Simulation summary

We ran MACE-MPA-0 (machine-learned potential) on Li4PbN2 (space group I41/amd) (remark: without LO-TO splitting) and found that its highest-frequency Γ mode without LO–TO splitting is 751 cm-1.
When ordered Sn0.5Ge0.5O (space group P4/nmm) (biaxially strained by +1.5% in the (001) plane) is calculated with LDA (remark: without LO-TO splitting), the highest-frequency Γ mode without LO–TO splitting is 535 cm-1.